Q: What does r2SCAN+D3(BJ) give for the (110) face of HgZn2S3 [#4] (3.8 Å film)?
A: The γ_surf is 0.43 J/m^2.

Q: What does RS-DDH give for a Bi-for-Te substitution (BiTe) in SrAgTeF [#129] (1 in 8) (remark: doubtful)?
A: The total magnetization of the cell is 1 μB.